Simulation summary

| Crystal | Symmetry | Method | Result |
|---|---|---|---|
| platinum telluride (PtTe5) | #65 | r2SCAN+rVV10 | interband part of Im ε(ω) at a photon energy of 0.5 eV 6.8; interband part of Im ε(ω) at a photon energy of 0.75 eV 13; interband part of Im ε(ω) at a photon energy of 1 eV 35; interband part of Im ε(ω) at a photon energy of 1.25 eV 32; interband part of Im ε(ω) at a photon energy of 1.5 eV 34; interband part of Im ε(ω) at a photon energy of 2 eV 26 |
| intermetallic NbIrCuIn | #216 | r2SCAN shifted to the HSE06 gap | n∞ 4.96; ion-clamped dielectric constant 24.6; n(589 nm) 6.99; direct absorption onset at α = 1 μm⁻¹ 1.51 eV; calculated energy difference ΔE (absorption onset minus band gap) 0.78 eV; direct absorption onset at α = 10 μm⁻¹ 1.53 eV |
| lanthanum hafnium arsenide (LaHfAs2) | #166 | DFT-r2SCAN | G 58.2 GPa; elastic modulus (E) 146 GPa; Poisson's ratio ν 0.25; D_calc 8.10 g/cc; modulus of hydrostatic compression 97.7 GPa; universal anisotropy factor AU 1.2 |
| intermetallic BaMg3 | #63 | DFT-r2SCAN | DOS at EF 0.63 per eV per atom |